* low-density a-InGaZnO4 (ρ = 4.75 g/cm³), H atom (of a hydroxyl; nearest O at 0.983 and 1.90 Å; its O has Ga at 1.85 Å (which has 4 O), In at 2.22 Å (5 O)) at interstitial H (charge -1; as a hydroxyl; nearest metals Ga at 2.3 Å, In at 2.6 Å, Zn at 3.0 Å, Ga at 3.1 Å and In at 3.1 Å): LAK on r²SCAN geometries (remark: such values missed their lab check, which had only other elements; a learned potential made the glass; metals trap two of the electrons, and in HSE06 such forms are almost never as stable as charge +1) quadrupolar coupling C_Q(²H) 0.239 MHz, asymmetry parameter of the nuclear quadrupole interaction 0.11